Simulation summary

RPBE on rescaled rev-vdW-DF2 geometries run on Al/Co-terminated CoAl(110) surface covered by a layer of F atoms, 4.4 F atoms/nm² (remark: the same calculation in rev-vdW-DF2 missed its lab check on pure metals) finished: integral adsorption energy per F atom relative to gaseous HF − ½ H2, negative if exothermic = -0.77 eV